Computed values

Crystal	Space group	Theory	Softest optical mode frequency at q = 0 (negative if unstable) [1/cm]
BaSr3Zn2	C2/m	PET-OMat-S (machine-learned potential)	23.74